Simulation summary

am-InGaZnO4, Ga atom (bonded to 4 O; to 5 O without the defect; 2.31 Å from the defect) at interstitial H (charge -1; as a hydroxyl; nearest metals Ga at 2.3 Å, Ga at 2.5 Å, Zn at 2.8 Å, In at 2.9 Å and In at 3.0 Å)
functional: DFT-r2SCAN
remark: such values missed their lab check; a learned potential made the glass; it may ionize in a larger cell; metals trap two of the electrons, and in HSE06 such forms are almost never as stable as charge +1; includes a lasting rearrangement of the glass
quadrupole coupling C_Q of ⁷¹Ga: 19.0 MHz
field-gradient asymmetry η: 0.64